First-principles data

Compound	Symmetry	Functional	ΔHf [eV per atom]
ordered TaTe1.5S0.5	P3m1	rev-vdW-DF2	-0.49
PdPt5Ge3	Amm2	PBEsol	-0.43
ScNbB2	Pmn2_1	r2SCAN	-0.67
CoNbO4	C2/m	PBEsol	-2.05